the reactant complex of the gas-phase addition MoO2I2 + H2O → MoO(OH)2I2, singlet; ωB97M-V//ωB97X-D3(BJ) (remark: not checked against measurements); H − H(separated reactants) at 298 K: -35.4 kJ mol⁻¹